Computed values

LuSBr (Pmmn) was studied in the Bethe-Salpeter equation (on r²SCAN's bands), where its binding energy of the lowest singlet exciton by the Bethe-Salpeter equation equals 0.440 eV, its height of the first bright exciton above the lowest singlet equals 313 meV and its height of the lowest singlet exciton above the lowest triplet equals 94.2 meV.
Within the Bethe-Salpeter equation (on r²SCAN's bands), BeP2O6 (Fdd2) (gap: G0W0) is found to have a binding energy of the lowest singlet exciton by the Bethe-Salpeter equation of 1.459 eV, a separation of the lowest singlet from the first that isn't dark of 78 meV and a height of the lowest singlet exciton above the lowest triplet of 307.2 meV.
Within the Bethe-Salpeter equation (on r²SCAN's bands), (H3O)MgF3·6H2O (R3) is found to have a binding energy of the lowest singlet exciton by the Bethe-Salpeter equation of 1.749 eV, a height of the first bright exciton above the lowest singlet of 48 meV, a separation of the lowest singlet from the first that isn't dark of 48 meV, a total oscillator strength of the first bright exciton of 1.71 per nm³, a best-polarised oscillator strength of the first bright exciton of 2.6 per nm³ and a height of the lowest singlet exciton above the lowest triplet of 307.7 meV.
Sr2OI2 (Ibam) (gap: HSE06) was studied in the Bethe-Salpeter equation (on r²SCAN's bands), where its binding energy of the lowest singlet exciton by the Bethe-Salpeter equation equals 0.543 eV and its height of the lowest singlet exciton above the lowest triplet equals 44.1 meV.
KHSO4 (P1) was studied in the Bethe-Salpeter equation (on r²SCAN's bands), where its binding energy of the lowest singlet exciton by the Bethe-Salpeter equation equals 1.662 eV, its height of the first bright exciton above the lowest singlet equals 686 meV, its total oscillator strength of the first bright exciton equals 0.19 per nm³, its best-polarised oscillator strength of the first bright exciton equals 0.6 per nm³ and its height of the lowest singlet exciton above the lowest triplet equals 404.7 meV.
Li2BaF4 (P2) (gap: HSE06) was studied in the Bethe-Salpeter equation (on r²SCAN's bands), where its binding energy of the lowest singlet exciton by the Bethe-Salpeter equation equals 1.212 eV, its height of the first bright exciton above the lowest singlet equals 594 meV, its total oscillator strength of the first bright exciton equals 0.28 per nm³, its best-polarised oscillator strength of the first bright exciton equals 0.8 per nm³ and its height of the lowest singlet exciton above the lowest triplet equals 35.9 meV.
La2CsI5 (I4/mcm) was studied in the Bethe-Salpeter equation (on r²SCAN's bands), where its binding energy of the lowest singlet exciton by the Bethe-Salpeter equation equals 0.243 eV, its height of the first bright exciton above the lowest singlet equals 93 meV, its total oscillator strength of the first bright exciton equals 0.93 per nm³ and its best-polarised oscillator strength of the first bright exciton equals 1.4 per nm³.
SnBa2Br3Cl3 (Pnma) was studied in the Bethe-Salpeter equation (on r²SCAN's bands), where its binding energy of the lowest singlet exciton by the Bethe-Salpeter equation equals 0.607 eV, its height of the first bright exciton above the lowest singlet equals 0.000 meV, its separation of the lowest singlet from the first that isn't dark equals 0.000 meV, its total oscillator strength of the first bright exciton equals 1.39 per nm³, its best-polarised oscillator strength of the first bright exciton equals 4.2 per nm³ and its height of the lowest singlet exciton above the lowest triplet equals 850.7 meV.